DFT results

V$_{5}$W$_{3}$O$_{20}$ (vanadium tungsten oxide) in P$\bar{1}$, #2 / r2SCAN+U / pressure derivative of the band gap: -14.9 meV/GPa / calculated change in band gap per unit volumetric strain: 1.63 eV / calculated V(∂E$_{g}$^dir/∂V): 1.58 eV / log-log slope of magnetic moment versus volume: 0.17 / B: 109 GPa